First-principles data

compound	case	functional	remark	log10 of the ratio of the uptake rate on Cu(111) to that on SiO₂ at 150 °C	log10 of the ratio of the uptake rate on Cu(111) to that on SiO₂ at 250 °C	log10 of the ratio of the uptake rate on Cu(111) to that on SiO₂ at 350 °C
bare Cu(111) versus amorphous SiO2 with 4.1 OH per nm²	initial uptake of (cyclopentadienyl)tris(dimethylamido)hafnium after the inhibitor trichloro(propyl)silane (100 Pa; a full layer wherever it stays), precursor at 10 Pa	transition-state theory on optB88-vdW//r²SCAN+rVV10 (no better than guessing on published processes)	r2SCAN+rVV10 missed its lab check on sticking probabilities; first steps on ideal surfaces, not a film's selectivity; one patch of a glass that a learned potential made; the slab has a lower form; this approach missed its lab check on selectivity; uptake on Cu(111) is rough	-0.1	-0.8	-1.6